Computed values

| compound | case | method | remark | Fermi-referenced Mo 3d5/2 XPS binding energy calibrated to a single measured peak [eV] | EB(Mo 3d5/2) − EB(substrate Mo 3d5/2) [eV] |
|---|---|---|---|---|---|
| Mo(110)-(2×1) with 0.5 ML of O in threefold hollow sites | surface Mo atom (bonded to O and 10 Mo, and to O of the adsorbate; 1.1 Å below the adsorbate-free surface's top heavy atom; one of 2 alike) beside intact adsorbed Hf(OMe)4, adsorbed at a surface density of 0.89 × 10¹⁴ per cm² | PBEsol ΔSCF on r2SCAN+rVV10 geometries | its lab check passed, but had no case like this | 228.12 | 0.22 |